Computed values

According to PBEsol on r2SCAN geometries, Be on Zr's site in amorphous Zr41Si11N48 (mean over sites) (remark: not checked against measurements; a learned potential made the glass; only 1 site gave a value; sites were chosen for an easy hop of the host's atom) has an Eb(solute–V_Zr), neighbouring pair, positive for attraction of -0.65 eV and an excess activation energy of vacancy-mediated hopping over Zr's own (hop barrier difference less vacancy binding) of -0.46 eV.